Computed values

H-terminated Ge(110) with one H per top-layer Ge atom, etch step (*Ge)(*GeH)GeI2 + I2(g) → (*Ge)GeI3 + *GeHI (I2 breaking the Ge-Ge chain bond; once the site has reacted with 1 HI), 1.36 nm² slab cell
functional: r2SCAN+rVV10
remark: other bonds change too
zero-point correction to the reaction energy (from the separated reactants to the product): -0.05 eV

isolated Ru adatom on Pt(111) under 3% biaxial compressive strain
functional: transition-state theory on PBEsol with r2SCAN+rVV10's prefactor
remark: not checked against measurements; only a scale, as the barrier is under 3 kT
rate per path of hopping in the easiest direction (400 °C): 1.3e+11 s⁻¹

wurtzite beryllium oxide, Ag interstitial
functional: DD-RSH-CAM
remark: a lower state may be missing; the carriers may be the host's own; less sure for a partly filled d or f shell; the host's gap may be too wide; this method missed its lab check
transition level above valence band (+2/+1): 2.69 eV
transition level below conduction band (+2/+1): 8.97 eV

monoclinic hafnium oxide (P2₁/c), complex formed by a C dopant on an O site and the Li interstitial, defect charge -1, O site with CN = 4, host d(O–Hf) = 2.14–2.25 Å
functional: r2SCAN
Bader charge of O (one atom 2.7 Å from the defect's centre): -1.35 e
Bader charge of Hf (one atom 3.2 Å from the defect's centre): 2.51 e
Bader charge of O (one atom 3.3 Å from the defect's centre): -1.34 e
Bader charge of Hf (one atom 3.5 Å from the defect's centre): 2.61 e
Bader charge of O (one atom 3.6 Å from the defect's centre, the lower in value of 2 sorts there): -1.35 e
Bader charge of O (one atom 3.6 Å from the defect's centre, the higher in value of 2 sorts there): -1.29 e

perovskite SrZrO3 with 1 Ga for Zr and 1 Ta for Zr in 8 formula units, lowest arrangement found, stress-free, space group P-1
functional: r2SCAN+rVV10
remark: not checked against measurements
mean bond length of Sr: 2.697 Å
shortest bond of Sr: 2.485 Å
effective coordination number of Sr: 8.5
largest displacement of Sr from its ideal site: 0.20 Å
mean bond length of Zr: 2.088 Å
shortest bond of Zr: 2.067 Å

NiSi2 (Fm-3m), dissolved Ru, rich limits set by the pure elements or spontaneous vacancies, ignoring other compounds
functional: optB86b-vdW on r2SCAN geometries
remark: the same calculation in r2SCAN missed its lab check; this route is in doubt
equilibrium activation energy of diffusion by Ni vacancies, from its most stable site (Ni-rich): 5.89 eV
equilibrium activation energy of diffusion by Ni vacancies, from its most stable site (Si-rich): 4.88 eV

Cl loss from cyclic CH(SiCl₃)CHCHCHCH* to cyclic CH(SiCl₂)CHCHCHCH* and adsorbed Cl on Si-terminated Mo₅Si₃(110)
functional: rev-vdW-DF2
Si-Cl distance in the transition state (breaking bond): 2.41 Å
magnitude of the transition state's imaginary frequency (rigid slab): 92 cm-1
net Bader charge on the adsorbate in the transition state: -1.38 e
zero-point correction to the forward barrier: -0.05 eV

C (Fd-3m), Ni on C's site, charge 0, spin 1, about C3v symmetry, nucleus: Ni with 4 C at 1.76 to 1.77 Å, part of the defect and with the most spin
functional: HSE06
net spin on the atom (in its Voronoi cell): 0.819 electrons
net s spin on the atom (in its PAW sphere): 0.001 electrons
net p spin on the atom (in its PAW sphere): 0.168 electrons
net d spin on the atom (in its PAW sphere): 0.590 electrons

zinc-blende SiC (3C, F-43m) containing 7.6×10²⁰ Pb atoms/cm³ in place of 1.56% of the C atoms, neutral dopants on a regular lattice, r2SCAN cell of the dopant-free crystal, SOC off
functional: LAK on r2SCAN geometries
remark: not checked against measurements
band velocity relative to the undoped band's (corrected for the array's band folding, conduction band, at the level that one electron per dopant would reach): 1.02
spectral weight kept by the unfolded band (conduction band, at the level that one electron per dopant would reach): 82 %
share of the band on Pb (conduction band, at the level that one electron per dopant would reach): 3.7 %
share of the band on the replaced atom before doping (conduction band, at the level that one electron per dopant would reach): 0.4 %

HfZrO4 (Pc), vacancy of O next to interstitial H, on the O site with 2 Hf + 1 Zr neighbours at a mean 2.11 Å, net spin 0 μB at charge +3 and 1 μB at charge +2
functional: HSE06
remark: one charge is never the lowest (negative U); the pair isn't bound at some charges; the host also self-traps holes; such barriers missed their lab check, and real ones can be far lower
classical capture barrier from the configuration-coordinate curves (hole capture at charge +2): 1.66 eV
Marcus capture barrier (hole capture at charge +2): 1.38 eV

single magnesium adatom at an A-type step, with its square microfacet, on Rh(111)
functional: transition-state theory on PBEsol
remark: the same calculation in r2SCAN+rVV10 missed its lab check on barriers; the prefactor is assumed, and may be tenfold off
rate per path of descending the step by exchange (25 °C): 1.8e-05 s⁻¹
rate per path of descending the step by exchange (100 °C): 0.050 s⁻¹
rate per path of descending the step by exchange (250 °C): 430 s⁻¹
rate per path of descending the step by exchange (400 °C): 65000 s⁻¹

amorphous Ga-Zn oxide (Ga:Zn = 2:1), O atom (bonded to 3 Ga; 3.10 Å from the defect) at interstitial H (charge -1; as a hydroxyl; nearest metals Ga at 2.4 Å, Zn at 2.5 Å, Zn at 3.1 Å, Ga at 3.1 Å and Zn at 3.2 Å)
functional: LAK on r2SCAN geometries
remark: such values missed their lab check; a learned potential made the glass; it may ionize in a larger cell; metals trap two of the electrons
quadrupole coupling C_Q of ¹⁷O: 6.40 MHz

Ge-centred dangling bond with Si₂Ge back-bonds near the SiO₂/Si₀.₂₅Ge₀.₇₅(001) interface with Si₀.₂₅Ge₀.₇₅ at its own relaxed lattice constant, 1.4 Å into the Si0.25Ge0.75 from interface 1, total charge 0, reaction: Ge• + H2 → Ge-H + H
functional: HISS
remark: one path at one site in one model; the same calculation in HSE06 missed its lab check
reaction energy from separated reactants to separated products: 1.37 eV

bare CoSi2(111), ending in a Si-Co-Si trilayer, ordered monolayer of the amine C4H11N (R-NH2 → RNH2*, R = butyl), surface density 4.1 molecules per nm², 2 in each cell
functional: rev-vdW-DF2
remark: this kind of calculation missed its lab check; such tilts were far too large; not every molecule is bonded to the surface
mean tilt of the tails from the surface normal: 28 degrees

CF4 adsorbed on bare TiN(111), ending in Ti, coverage 1.08 per nm², intact
functional: vdW-DF2
remark: the same calculation in r2SCAN+rVV10 missed its lab check
adsorption energy (negative if bound): -0.13 eV

amorphous phosphosilicate with a 1:8 phosphorus-to-silicon atom ratio (represented by Si₃₂P₄O₇₄), reaction Si-O + H2S → Si-SH + H-O of one molecule with one Si-O bond, one bond chosen for product stability, 1.63 Å long, coordination 4 O at the attacked Si and 2 Si at the leaving O, angle at that O 137°
functional: rev-vdW-DF2 on r2SCAN+rVV10 geometries
remark: barely checked against measurements; the glass is a bond-switching model; probably about 0.2 eV too low, to judge by coupled cluster on molecules
transition-state energy (relative to the free gas and the empty glass): 2.61 eV
activation barrier (from the molecule's lowest state beside the bond): 3.03 eV

Nb(CH₃)₃Cl₂ + Si₂H₆ → Nb(SiH₃)(CH₃)₂Cl₂ + SiH₃CH₃ (silylation, gas phase)
functional: ωB97M-V//ωB97X-D3(BJ)
Eckart tunneling factor at the highest transition state (100 °C): 1
Eckart tunneling factor at the highest transition state (200 °C): 1
Eckart tunneling factor at the highest transition state (300 °C): 1
Eckart tunneling factor at the highest transition state (400 °C): 1

aluminum nitride, complex formed by a C dopant on a N site and a Ga dopant on an Al site, charge -1, atom: C with 3 Al at 1.89 Å and 1 Ga at 1.92 Å, part of the defect
functional: r2SCAN ΔSCF
remark: such values missed their lab check
core-level C 1s binding-energy shift (relative to C on N's site at charge -1): 0.31 eV
initial-state part of the C 1s shift (relative to C on N's site at charge -1): 0.37 eV
final-state (screening) part of the C 1s shift (relative to C on N's site at charge -1): -0.06 eV

MgCp2 adsorbed on bare InP(110), coverage 0.68 per nm², intact
functional: r2SCAN+rVV10
remark: partly dissociated, with a bond stretched by over 18%
deformation energy of the surface: 0.43 eV
deformation energy of the adsorbate: 1.57 eV
interaction energy of the deformed adsorbate and surface: -3.18 eV
nonlocal dispersion term of the adsorption energy: -0.52 eV

amorphous multicomponent oxide with In, Ga and Zn cations in a mole ratio of 5:1:6, In atom (bonded to 6 O; 3.81 Å from the defect) at an O vacancy holding one H (charge +1; as H on metal; the missing O was bonded to 3 In; nearest metals In at 2.1 Å, In at 2.3 Å, In at 2.5 Å, Zn at 3.4 Å and In at 3.5 Å)
functional: r2SCAN
remark: not checked against measurements; a learned potential made the glass; without the cell's charged background, about 0.2 eV higher per unit of positive charge; with the core hole its sign may differ
initial-state In 1s binding-energy shift (relative to its element's mean in the defect-free film): -0.25 eV
initial-state In 1s binding-energy shift (relative to the same atom without the defect): -0.02 eV

bare GaAs(110), C atom (bonded to H, 2 C and Zr; one of 5 alike) of intact adsorbed ZrCp(NMe2)3, coverage 0.74 per nm²
functional: PBEsol ΔSCF on r2SCAN+rVV10 geometries
remark: its lab check passed, but had no case like this
core-level C 1s binding energy (from the vacuum level of the adsorbate-free surface, calibrated to one measured line): 289.74 eV

clean Ir(111) surface after uptake of 23.6 H atoms/nm², reaction 1/2 H2(g) → H(surface), 0.76 nm² slab cell
functional: rev-vdW-DF2//r2SCAN+rVV10
remark: r2SCAN+rVV10 missed its lab check
mean reaction energy (from 15.7 per nm² up to this coverage): 0.02 eV

bare W(110) substrate, ordered monolayer of the thiol C11H25NS (R-SH → RS* + ½ H2, R = 11-aminoundecyl), surface density 4.04 molecules per nm², 2 in each cell
functional: rev-vdW-DF2
remark: this kind of calculation missed its lab check
monolayer thickness (from the uncoated surface's top atom to the molecules', not counting H): 12.8 Å

molybdenum (Im3̄m), ordered alloy with hafnium at a site fraction x = 1/16 on the molybdenum sublattice, charge-neutral Mo₁₅Hf cell with Pm-3m symmetry, uniaxial tensile loading along [100], all other stress components relaxed to zero
functional: r2SCAN
volume change (at 13.4% tensile strain): 5.5 %
volume change (at 15% tensile strain): 5.7 %
volume change (at 17.5% tensile strain): 6.2 %

disilicon dinitride oxide (Cmc2₁), Cr dopant on a Si site, μ_tot(q = +1) = 1 μB, μ_tot(q = 0) = 2 μB
functional: r2SCAN
mass-weighted displacement ΔQ between the charge states (+1/0): 1.14 amu^½ Å
largest displacement of an atom between the charge states (+1/0): 0.12 Å

amorphous In-Ga-Zn oxide (In:Ga:Zn = 3:2:1), In atom (bonded to 5 O; 3.20 Å from the defect) at interstitial H (charge -1; as a hydroxyl; nearest metals Ga at 2.3 Å, Ga at 2.6 Å, Zn at 2.6 Å, Ga at 2.7 Å and In at 2.9 Å)
functional: HSE06 on r2SCAN geometries
remark: such values missed their lab check, which had only other elements; a learned potential made the glass; it may ionize in a larger cell; metals trap two of the electrons, and in HSE06 such forms are almost never as stable as charge +1
quadrupole coupling C_Q of ¹¹⁵In: 135 MHz

amorphous In-Ga-Zn oxide (In:Ga:Zn = 1:4:1), O atom (of a hydroxyl; neighbours Ga at 1.84 Å (which has 4 O), Zn at 2.05 Å (4 O); H at 0.981 Å; 0.98 Å from the defect) at interstitial H (charge +1; as a hydroxyl; nearest metals Ga at 2.4 Å, Zn at 2.5 Å, Ga at 3.1 Å, Ga at 3.2 Å and Ga at 3.3 Å)
functional: r2SCAN
remark: not checked against measurements; a learned potential made the glass; includes a lasting rearrangement of the glass; without the cell's charged background, about 0.2 eV higher per unit of positive charge; with the core hole its sign may differ
initial-state O 1s binding-energy shift (relative to its element's mean in the defect-free film): 0.79 eV
initial-state O 1s binding-energy shift (relative to the same atom without the defect): 1.39 eV

Sn-doped m-ZrO₂ (P21/c), 6.25 cat% Sn, on a (001) polar-phase template at +2% epitaxial strain, in its own energetically favored orientation, one Zr₃₀Sn₂O₆₄ quasirandom configuration
functional: r2SCAN
remark: not checked against measurements
energy relative to the polar Pca21 film: -73.3 meV per formula unit

rutile tin dioxide (P4₂/mnm), Ni dopant on a Sn site, charge +1, spin 1/2, about C2v symmetry, nucleus: O with 1 Ni at 1.85 Å and 2 Sn at 2.11 Å, 3.78 Å from the atom with the most spin
functional: r2SCAN on HSE06 geometries
net spin on the atom (in its Voronoi cell): 0.035 electrons

gas-phase dissociation Ti(OMe)4(SMe2)⁺ → Ti(OMe)3(SMe2) + OCH3⁺ (rearranged)
functional: ωB97M-V//ωB97X-D3(BJ)
remark: not checked against measurements
dissociation energy at 0 K: 3.27 eV

gaseous Mg(OH)(hfac), name: (hexafluoroacetylacetonato)(hydroxo)magnesium
functional: ωB97X-D3(BJ)
Hirshfeld charge on the Mg atom: 0.70 e
Hirshfeld charge on the hydroxo ligand: -0.39 e
Hirshfeld charge on the hexafluoroacetylacetonato ligand: -0.31 e

non-crystalline InGaZnO₄ formed by cooling at 3 kelvin per picosecond, random atom, defect-free
functional: HSE06 ΔSCF on r2SCAN geometries
remark: not checked against measurements; a learned potential made the glass
core-level Ga 2p binding-energy shift (relative to its element's mean in the defect-free film, mean over 16 sites): -0.07 eV
core-level Ga 2p binding-energy shift (relative to its element's mean in the defect-free film, lowest of 16 sites): -0.57 eV
core-level Ga 2p binding-energy shift (relative to its element's mean in the defect-free film, highest of 16 sites): 0.40 eV
scatter (1σ) of the core-level Ga 2p binding-energy shift (over 16 sites): 0.26 eV
core-level Ga 2p binding-energy shift (relative to its element's mean in the defect-free film, mean over the 13 sites where it's bonded to 4 O): -0.11 eV